Simulation summary

HSE12 run on Ca3Ni2Sn4 [C2/m], Sb-for-Sn substitution (9-fold site), on 1 of 16 sublattice sites finished: D(E) averaged from about 0.4 eV below to about 0.4 eV above E_F = 0.339 states/eV per atom
mBEEF run on MgScNi [P31m], Cu-for-Ni substitution (9-fold site), on 1 of 9 sublattice sites finished: D(E) averaged from about 0.4 eV below to about 0.4 eV above E_F = 0.810 states/eV per atom
HSE06 run on MgAlB4 [P6/mmm], In substituting for Mg, 1 in 4 finished: D(E) averaged from about 0.4 eV below to about 0.4 eV above E_F = 0.074 states/eV per atom
r²SCAN run on MoPtNi4 [F-43m] finished: D(E) averaged from about 0.4 eV below to about 0.4 eV above E_F = 0.960 states/eV per atom
HSE06 run on Sr2Au [I4/mcm] finished: D(E) averaged from about 0.4 eV below to about 0.4 eV above E_F = 0.635 states/eV per atom
r²SCAN run on RhPtCuAl [F-43m], Ir-for-Pt substitution, on 1 of 8 sublattice sites finished: D(E) averaged from about 0.4 eV below to about 0.4 eV above E_F = 0.484 states/eV per atom
HSE06 run on W3Mo5 [Im-3m], neutral interstitial C, 32-atom supercell finished: D(E) averaged from about 0.4 eV below to about 0.4 eV above E_F = 0.448 states/eV per atom
r²SCAN run on CaPdCuGa [R3m], neutral Ca-on-Pd antisite, 32-atom supercell finished: D(E) averaged from about 0.4 eV below to about 0.4 eV above E_F = 0.433 states/eV per atom